Calculated properties

Formula & Symmetry & System & Theory & Calculated band gap E$_g$ [eV] \\
\hline
B$_7$N$_5$P$_2$ & #160 & -0.75% biaxial strain parallel to (11$\bar{2}$0) & BEEF-vdW & 0.0 \\